r2SCAN run on AgN₇P₄ (Pmn2₁, orthorhombic) finished: avg. Bader vol. (Ag) = 20.7 Å3, avg. Bader vol. (P) = 3.4 Å3, avg. Bader vol. (N) = 14.7 Å3
r2SCAN run on CdGeO₃ (C2/c, monoclinic) finished: avg. Bader vol. (Cd) = 14.2 Å3, avg. Bader vol. (Ge) = 8.1 Å3, avg. Bader vol. (O) = 14.3 Å3
r2SCAN run on NiPb₃Zr₅ (P6₃/mcm, hexagonal) finished: avg. Bader vol. (Zr) = 16.9 Å3, avg. Bader vol. (Ni) = 19.2 Å3, avg. Bader vol. (Pb) = 30.8 Å3
r2SCAN+rVV10 run on AgAuF₄ (C2/c, monoclinic) finished: avg. Bader vol. (Ag) = 17.9 Å3, avg. Bader vol. (Au) = 16.1 Å3, avg. Bader vol. (F) = 11.8 Å3
r2SCAN+U run on Cu₂LaO₈Ra₂Ta (P4/mmm, tetragonal) finished: avg. Bader vol. (Ra) = 24.4 Å3, avg. Bader vol. (La) = 17.2 Å3, avg. Bader vol. (Cu) = 10.6 Å3, avg. Bader vol. (Ta) = 8.8 Å3, avg. Bader vol. (O) = 12.7 Å3
r2SCAN run on O₉PbRb₂Si₃ (P6₃/m, hexagonal) finished: avg. Bader vol. (Rb) = 25.6 Å3, avg. Bader vol. (Pb) = 13.1 Å3, avg. Bader vol. (Si) = 2.8 Å3, avg. Bader vol. (O) = 16.7 Å3
r2SCAN run on BaGaSn (P63/mmc) finished: avg. Bader vol. (Ba) = 29.9 Å3, avg. Bader vol. (Ga) = 27.2 Å3, avg. Bader vol. (Sn) = 38.6 Å3
r2SCAN run on GaLaNi₂Sb (P4/nmm, tetragonal) finished: avg. Bader vol. (La) = 21.4 Å3, avg. Bader vol. (Ni) = 15.6 Å3, avg. Bader vol. (Ga) = 17.0 Å3, avg. Bader vol. (Sb) = 24.0 Å3
r2SCAN run on MgPd₂Sc (P4/mmm, tetragonal) finished: avg. Bader vol. (Sc) = 10.5 Å3, avg. Bader vol. (Mg) = 5.8 Å3, avg. Bader vol. (Pd) = 25.6 Å3
r2SCAN run on AgAl₂LaSi (I4mm, tetragonal) finished: avg. Bader vol. (La) = 22.6 Å3, avg. Bader vol. (Ag) = 28.1 Å3, avg. Bader vol. (Al) = 11.3 Å3, avg. Bader vol. (Si) = 27.6 Å3
r2SCAN run on Ca8Rh3Au2 (Cmmm) finished: avg. Bader vol. (Ca) = 16.1 Å3, avg. Bader vol. (Rh) = 39.2 Å3, avg. Bader vol. (Au) = 48.4 Å3
r2SCAN run on Ba3ZnGe2O8 (P-3m1) finished: avg. Bader vol. (Ba) = 22.9 Å3, avg. Bader vol. (Zn) = 8.9 Å3, avg. Bader vol. (Ge) = 7.7 Å3, avg. Bader vol. (O) = 14.6 Å3